Calculated properties

Task: estimate the r2SCAN result for a substitutional Na impurity at the Sr site (next to 8 Ag and 4 Zn) in orthorhombic Sr2Ag3Zn (Fmmm, no. 69) (site fraction 1/12).
Answer: density of states within about 0.4 eV of the Fermi level 0.465 states/eV per atom

Q: What does PBEsol give for a neutral Ga vacancy (site 1 of 3) in Sc2RhGa8 (P4/mmm) (33-atom cell) (remark: doubtful: it relaxed to a cell whose proportions differ from the given one's by over 8%)?
A: The density of states within about 0.4 eV of the Fermi level is 0.326 states/eV per atom.

Task: estimate the r2SCAN result for a substitutional S impurity at the O site in cubic Ba2ScIrO6 (Fm-3m, no. 225) (site fraction 1/18).
Answer: density of states within about 0.4 eV of the Fermi level 0.272 states/eV per atom, spin polarisation near the Fermi level -69.01 %, net spin moment of the cell 5.999 μB and largest spin moment on one atom 0.944 μB

Task: estimate the vdW-DF2 result for AgCu8Se6 (R-3).
Answer: density of states within about 0.4 eV of the Fermi level 0.547 states/eV per atom